Calculated properties

formula  case  theory  remark  result
H-terminated Si(001)-(2×1) except at the reaction site  reaction Si2H6(g) → SiH3* + SiH3* (dissociative adsorption) at the two atoms of one dimer (bare Si and bare Si), 2.36 nm² cell  RPBE//r2SCAN+rVV10  not checked against measurements  binding energy before reaction (negative if bound) 0.14 eV; reaction energy ΔE, separated reactants → product -1.90 eV
α-cristobalite SiO₂(101) with 4.9 Q3 silanols per nm²  etch step (*O)3Si(OH) + HCl(g) → (*O)2SiCl(OH) + *OH (HCl breaking the Si-O back bond), 1.63 nm² cell  r2SCAN+rVV10  not checked against measurements  initial-state adsorption energy E_ads (negative values indicate binding) -0.43 eV; ΔE_rxn (separated reactants → product) 0.82 eV; reaction energy ΔE = E(product) − E(separated reactants), most favorable site found 0.02 eV
(0001)-oriented 4H-SiC in which every outermost silicon atom carries one hydrogen atom  etch step (*C)3SiH + I(g) → (*C)3Si• + HI(g) (I• taking H), 0.98 nm² cell  RPBE//r2SCAN+rVV10  not checked against measurements; on the hexagonally stacked one of this polytype's two terraces; without the halogen atom's spin-orbit coupling  binding energy of the reactant to the surface (negative if bound) -0.08 eV; overall reaction energy (isolated reactants to isolated products) 0.41 eV
clean Ag(111)  etch step HBr(g) → Br (on 3 Ag) + H (on 3 Ag) (HBr breaking its H-Br bond), 1.15 nm² cell  RPBE//r2SCAN+rVV10  not checked against measurements  initial-state adsorption energy E_ads (negative values indicate binding) 0.13 eV; ΔE_rxn (separated reactants → product) -0.32 eV
otherwise H-covered Ge(001)-2×1 at ε∥ = −3.0%  reaction B2H6(g) → BH3* + BH3(g) (dissociative adsorption) at the two atoms of one dimer (bare Ge and bare Ge), 2.41 nm² cell  r2SCAN+rVV10  not checked against measurements  binding energy before reaction (negative if bound) -0.31 eV; reaction energy ΔE, separated reactants → separated products 1.10 eV; E(separated products, best site found) − E(separated reactants) 0.64 eV
β-Si₃N₄(0001) slab capped with 6.0 NH₂/nm² and 6.0 NH/nm²  etch step (*N)2(*NH)SiF + HF(g) → (*N)2SiF2···*NH2 (HF adding across the Si-N back bond (to *NH); biaxially strained by -4%), 1.38 nm² cell  HSE06-D3(BJ)//r2SCAN+rVV10 with a ωB97M-V cluster correction  not checked against measurements  binding energy of the reactant to the surface (negative if bound) -0.45 eV; ΔE (separated reactants → product) 0.34 eV
amorphous-phase InGaZnO₄ with a clean, unfunctionalized surface  etch step CF4(g) → CF3 (on 1 O) + F (on 1 Ga and 1 Zn) (CF4 breaking its C-F bond), 1.16 nm² cell  r2SCAN+rVV10  not checked against measurements; one patch of a glass that a learned potential made  binding energy of the reactant to the surface (negative if bound) -0.44 eV; ΔE (separated reactants → product) -1.73 eV
GaN(10-10) passivated with NH₂ on Ga and H on N, one on each top-layer atom  reaction N-H* + SiMe3(NMe2) → N-SiMe3* + HNMe2 (first ligand exchange), 0.99 nm² cell  HSE06-D3(BJ)//r2SCAN+rVV10  not checked against measurements  binding energy before reaction (negative if bound) -0.65 eV; reaction energy ΔE, separated reactants → separated products -0.37 eV; product-complex energy relative to the separated reactants (products adsorbed, not yet desorbed) -0.80 eV; energy required to desorb the gaseous product 0.43 eV